Computed values

Formula, Space group, Case, Method, Remark, Result
AuBiSe2, P3m1, at 4 GPa, DFT (r2SCAN), -, density of states within about 0.2 eV of the Fermi level 0.304 states/eV per atom
NiW3, Pm-3m, -, DFT-PBE, -, density of states within about 0.2 eV of the Fermi level 0.800 states/eV per atom
VSnZrSe6, P3m1, -, DFT-PBE, -, density of states within about 0.2 eV of the Fermi level 0.367 states/eV per atom; spin polarisation near the Fermi level 62.41 %; largest spin moment on one atom 1.838 μB
BInP2, R3m, "-3.6% biaxial strain in the (0001) plane, other dimensions held", DFT (LDA), -, "density of states within about 0.2 eV of the Fermi level 0.223 states/eV per atom; mean Fermi velocity 5.032 10⁵ m/s; energy relative to the unstrained cell 26.17 meV/atom; mean in-plane stress, positive in tension -6.496 GPa"
B2C2Cd3Sn3, P-6m2, +1.6% biaxial strain in the (0001) plane, DFT (LDA), doubtful, density of states within about 0.2 eV of the Fermi level 0.238 states/eV per atom
N4NbTaV2, Pmm2, +1% biaxial strain in the (001) plane, PW91, doubtful, density of states within about 0.2 eV of the Fermi level 0.114 states/eV per atom
famatinite-type AsCu3Se4, -, -1.5% uniaxial strain along [001], DFT-PBE, -, density of states within about 0.2 eV of the Fermi level 0.345 states/eV per atom
Hf2NbO6, P-3m1, -, PW91, -, density of states within about 0.2 eV of the Fermi level 0.696 states/eV per atom